{"compound": "W on Ga's site with added H near the interface of amorphous Al2O3 on β-Ga2O3(-201)", "system": "0.3 Å deep, β-Ga2O3 side of interface 1", "method": "HISS", "remark": "one site in one model; a metastable level in HSE06; the passivant doesn't stay bonded at the defect; not checked against measurements", "transition level above valence band of β-Ga2O3 (+3/+2) [eV]": 3.87, "transition level above valence band of β-Ga2O3 (+2/+1) [eV]": 4.35}
{"compound": "Al on Ga's site with added H near the interface of amorphous SiO2 on β-Ga2O3(-201)", "system": "2.5 Å deep, β-Ga2O3 side of interface 1", "method": "HSE06", "remark": "one site in one model; involves a charge at which the stack's own anions bond to each other; its depth differs with its charge; this method missed its lab check", "transition level above valence band of β-Ga2O3 (+3/+1) [eV]": 0.88}